Computed values

When the etch step F2(g) → F (on a further Si) + F (on its neighbour Si and the site's own Si), with the surface's Si-Si (the named bond) parted (the first reaction of F2 near the Si-Si back bond of (*Si)2(*SiF)SiF) on Si(100)-(2×1), with one F on each dimer atom (1.18 nm² cell) is calculated with r2SCAN+rVV10 (remark: this method missed its lab check on barriers; another bond may react more easily; no saddle was found), the forward activation energy, relative to the initial state (IS) is 0.00 eV.
We ran HSE06-D3(BJ)//r2SCAN+rVV10 on the reaction O-SiMe2(NMe2)* + H → O-SiMe(NMe2)(CH2)* + H2 (hydrogen abstraction by a radical; following O-H* + SiMe2(NMe2)2 → O-SiMe2(NMe2)* + HNMe2; the grafted Si is bonded to one O of the surface) on α-cristobalite SiO2(101) with single silanols (one OH per surface Si) at 4.9 per nm² (1.63 nm² cell) (remark: not checked against measurements) and found that its forward reaction barrier from the adsorbed state is 0.42 eV, its transition-state energy relative to the separated reactants is 0.36 eV, its Ea,rev (from adsorbed products) is 0.40 eV and its maximum uphill energy along the full pathway through desorption, from any state to any later one is 0.42 eV.